CHOH on Ru(0001) + 1.3 chd/nm² precoverage (1.59 nm² cell, chd: 1,3-cyclohexadiene) was studied in rev-vdW-DF2 (remark: an adsorbed state may be short-lived; the search may have missed a lower arrangement of the layer), where its net atoms-in-molecules (AIM) charge of the adsorbate equals -0.46 e, its work function change upon adsorption, ΔΦ equals -0.14 eV and its highest harmonic wavenumber of the adsorbate equals 3491 cm-1.